| Crystal | System | Method | Remark | Result |
|---|---|---|---|---|
| InGaZnO4 | recoiling O atom, layered, Ga/Zn-ordered structure, axes b < a < c, bonded to 3 In and 1 Zn, 182-atom cell at 0 K, kicked along [0.04 1 0.49], 31° from pointing at a bonded neighbour, on a line that passes 1.1 Å from the O atom 2.6 Å ahead, one trajectory after a recoil of 20.6 eV | r²SCAN molecular dynamics | may be off, as a trajectory didn't conserve energy well | recoil atom kinetic energy after 315 fs 0.12 eV; recoil atom kinetic energy after 468.3 fs 0.12 eV |
| ordered In0.5Ga0.5As | primary knock-on indium atom, CuAu-ordered zinc-blende lattice, recoiling atom coordinated by 4 As, 144-atom supercell at 0 K, launched along [1 0.68 -0.52] (62° from the nearest bonded neighbour), 1.3 Å impact parameter on the As atom 4.7 Å ahead, one trajectory, recoil energy 10.9 eV | r²SCAN molecular dynamics | - | recoil atom kinetic energy after 75.52 fs 3.52 eV; recoil atom kinetic energy after 116.37 fs 1.21 eV; recoil atom kinetic energy after 168.87 fs 0.29 eV; recoil atom kinetic energy after 251.37 fs 0.14 eV; recoil atom kinetic energy after 371.37 fs 0.13 eV; recoil atom kinetic energy after 558.87 fs 0.06 eV |